Simulation summary

## K5H4F (space group Immm)
hybrid DFT (HSE06) results
calculated bandgap: 4.70 eV

## gamma-MnO2 (space group C2/m), (001) surface, 19.6 Å film
hybrid DFT (HSE06) results
remark: not the ground state
EA: 6.85 eV
experiment: MnO2 (β, P42/mnm): electron affinity 5.29 eV (pyrolytic, high vacuum after heat treatment)

## GeSnO4 (space group P2_1/c)
DFT-PBEsol results
volume: 10.7 Å3/atom

## Pd3ScCa2As4 (space group P-4m2), zirconium-on-scandium substitution (Zr_Sc), 1 in 4
DFT (r2SCAN) results
a: 4.279 angstrom
lattice constant c: 10.92 angstrom
mean dopant–neighbour distance over the 8 closest atoms: 2.844 angstrom
volume change per atom: 0.253 %

## AlCr4CuSe8 (space group F-43m)
AM05 results
largest local magnetic moment (spin contribution): 3.189 μ_B

## SnK2Se3 (space group P-1), neutral selenium self-interstitial (Se_i), 36-atom cell
hybrid DFT (HSE06) results
calculated largest gap near E_F: 2.317 eV
calculated HOMO-LUMO energy gap ΔE_HL: 2.317 eV

## Ba4PI5 (space group C2/m), (010) surface, 9.7 Å film
hybrid DFT (HSE06) results
calculated direct band gap: 2.432 eV

## BeCdSn2As4 (space group C2)
PET-OMAD-S (machine-learned potential) results
volume: 24.8 Å3/atom

## AgNO3 (space group P2_12_12), (001) surface, 5.1 Å film
hybrid DFT (HSE06) results
E_vac − E_VBM: 7.97 eV

## B20 CoSi, bismuth-on-cobalt substitution (Bi_Co), 1 in 16
optB86b-vdW results
remark: doubtful: it includes the strain energy of another functional's geometry
substitutional energy: 7.92 eV

## SnGe4 (space group Cm), neutral Ge vacancy (site 3 of 8), 30-atom cell
DFT (LDA) results
remark: doubtful: a label or description may not fit the structure that was computed
mean density of states in a window of roughly ±0.4 eV centred on E_F: 0.218 states/eV per atom

## SnNb2Ti (space group F-43m), (110) surface, 4.6 Å film
MACE-MPA-0 (machine-learned potential) results
surface energy per unit area: 1.54 J/m^2

## Sn2CaO3 (space group Pnma)
DFT (LDA) results
remark: doubtful: it includes the strain energy of another functional's geometry
ΔE_f: -2.16 eV/atom

## AlGaBN3 (space group Cc), neutral aluminum-site vacancy (V_Al), 36-atom cell
r²SCAN+rVV10 results
calculated largest gap near E_F: 2.916 eV
calculated HOMO-LUMO energy gap ΔE_HL: 0.194 eV

## GaIn2P2As (space group P-3m1), (10-10) surface, 9.9 Å film
HSEsol results
mean density of states in a window of roughly ±0.2 eV centred on E_F: 0.151 states/eV per atom

## RuSbAs (space group P2_1/c), (010) surface, 16.1 Å film
DFT (r2SCAN) results
calculated direct band gap: 0.255 eV

## ZnSrO2 (space group R-3m), (11-20) surface, 3.8 Å film
hybrid DFT (HSE06) results
surface energy per unit area: 0.42 J/m^2

## PdTeI (space group P4_2/mmc), sulfur-on-tellurium substitution (S_Te), 1 in 8
HISS results
remark: doubtful: the cells may differ in a second way, such as a distortion that only some of them made, so their differences needn't come from the stated change
mean density of states in a window of roughly ±0.4 eV centred on E_F: 0.102 states/eV per atom

## Ni5Mo (space group Cmmm), iron-on-nickel substitution (Fe_Ni) (site 3 of 3), 1 in 30
DFT (r2SCAN) results
mean density of states in a window of roughly ±0.4 eV centred on E_F: 0.982 states/eV per atom
spin polarisation near the Fermi level: -10.59 %
cell spin magnetic moment: 4.55 μ_B
largest local magnetic moment (spin contribution): 2.992 μ_B

## SbGaSe2Te, isolated sheet
DFT (LDA) results
remark: doubtful
EA: 5.09 eV

## Zn2BaO3 (space group Immm), indium-on-zinc substitution (In_Zn), 25% In
PBEsol+U results
calculated largest gap near E_F: 1.138 eV
calculated HOMO-LUMO energy gap ΔE_HL: 0.000 eV

## cubic AlPt3, silicon-on-platinum substitution (Si_Pt), 4.17% Si
DFT (LDA) results
mean density of states in a window of roughly ±0.4 eV centred on E_F: 0.421 states/eV per atom

## ZnBr2 (space group P4_2/nmc), bismuth-on-zinc substitution (Bi_Zn), 1 in 8
r²SCAN+D3(BJ) results
a: 3.872 angstrom
lattice constant c: 12.00 angstrom
mean dopant–neighbour distance over the 4 closest atoms: 2.925 angstrom
volume change per atom: 5.492 %

## Sc5Sb4Se (space group I4/m)
DFT-PBEsol results
ΔE_f: -1.12 eV/atom